We ran HSE06 with spin–orbit coupling on hole carriers in CaS$_2$O$_3$·6H$_2$O in P$\bar{1}$ (remark: The holes are so heavy that they may hop rather than move in bands, which the calculation assumes) and found that its S at carrier concentration 1e+18 cm⁻³ and T = 900 K is 827 μV/K, its S at carrier concentration 1e+19 cm⁻³ and T = 900 K is 628 μV/K, its S at carrier concentration 1e+20 cm⁻³ and T = 900 K is 430 μV/K and its S at carrier concentration 1e+21 cm⁻³ and T = 900 K is 228 μV/K.